First-principles data

compound, case, functional, remark, result
low-density amorphous InGaZnO4 (4.75 g/cm³), "O atom (bonded to 2 In and 1 Ga at 1.82 to 2.31 Å), quenched structure 1, no defects", r2SCAN meta-GGA, such values missed their lab check; a learned potential made the glass, quadrupole coupling C_Q of ¹⁷O 4.77 MHz; field-gradient asymmetry η 0.15
Ga2O3 in the amorphous phase, "O atom (bonded to 4 Ga at 1.86 to 2.13 Å), quenched structure 1, no defects", LAK on r2SCAN geometries, such values missed their lab check; a learned potential made the glass, quadrupole coupling C_Q of ¹⁷O 2.89 MHz
amorphous In-Ga-Zn oxide (In:Ga:Zn = 4:2:3), "O atom (bonded to 2 In and 1 Ga; 2.83 Å from the defect) at an O vacancy holding two H (charge 0; as two H on metals; the missing O was bonded to 3 In; nearest metals In at 2.0 Å, In at 2.2 Å, In at 2.3 Å, Ga at 3.0 Å and Zn at 3.1 Å)", LAK on r2SCAN geometries, such values missed their lab check; a learned potential made the glass, quadrupole coupling C_Q of ¹⁷O 5.47 MHz
amorphous ternary oxide containing indium and zinc in a mole ratio of 1 to 5, "O atom (bonded to 4 Zn at 1.87 to 2.11 Å), quenched structure 1, no defects", r2SCAN meta-GGA, such values missed their lab check; a learned potential made the glass, quadrupole coupling C_Q of ¹⁷O -2.50 MHz; field-gradient asymmetry η 0.54